Simulation summary

formula, symmetry, system, functional, remark, result
Au1 Pt2 Ru1, No. 166, "(11-20) surface plane, 6.9 Å film", DFT (PBEsol), -, surface energy 2.23 J/m2
Fe3AlN4, R3m, -, DFT (PBEsol), doubtful, largest spin moment on one atom 0.204 μB
Al8 As3 P5, No. 8, "Si replacing As (site 2 of 2), 8.33% Si", TASK, -, calculated widest gap near the Fermi level 2.551 eV; calculated gap between filled and empty levels 0.000 eV
Al1 Fe1 Ru2, No. 123, -, DFT (r2SCAN), -, density of states within about 0.4 eV of the Fermi level 0.596 states/eV per atom; spin polarisation near the Fermi level 19.39 %; largest spin moment on one atom 3.009 μB
C1 N4 Si2, No. 41, "Mn replacing Si, 12.5% Mn", SCAN, -, net spin moment of the cell 3 μB; largest spin moment on one atom 2.586 μB
Mg6 Pt1 Rh2, No. 164, "Ni replacing Rh, 1 in 8", MS-PBEl, -, density of states within about 0.4 eV of the Fermi level 0.340 states/eV per atom
S1 Sc4 Te1, No. 74, -, DFT (PBEsol), -, volume 22.2 Å³/atom
Ba3 Ga4 Si2, No. 12, "Al replacing Si, 1 in 6", hybrid DFT (HSE06), -, density of states within about 0.4 eV of the Fermi level 0.362 states/eV per atom